Task: estimate the PBE result for chalcopyrite copper gallium telluride (uniaxial strain ∥ [001]: -1.5%).
Answer: volume 28.1 Å³ per atom

Q: What does r2SCAN give for VTa2NbO8 (space group Pm, monoclinic) (remark: doubtful: it includes the strain energy of another functional's geometry)?
A: The enthalpy of formation is -2.88 eV/atom.

Task: estimate the PBEsol result for Hf4ZrCN4 (space group R3m).
Answer: volume 11.6 Å³ per atom

Q: What does r2SCAN give for Ba3RhTaO7 (space group I4mm) (remark: doubtful)?
A: The electronic density of states near the Fermi level (within about 0.4 eV) is 0.129 states/eV per atom.

Q: What does GLLB-SC give for In2GaAlP4 (space group P-4m2, tetragonal) (under biaxial strain of +0.5% in the (001) plane)?
A: The directional harmonic mean hole mass ⟨1/m_h*⟩⁻¹ is 0.258 mₑ.

Task: estimate the RPBE result for Ta3NbO10 (space group Cm, monoclinic) (under biaxial strain of -1.5% in the (100) plane).
Answer: calculated energy gap 2.23 eV

Task: estimate the WC result for 3R-MoSSe.
Answer: calculated lowest direct band-gap energy E_dir 1.672 eV

Task: estimate the TPSS result for CoNi2Al6 (space group P-3m1) (on the lattice of CoNi2Si6).
Answer: electronic density of states near the Fermi level (within about 0.2 eV) 0.486 states/eV per atom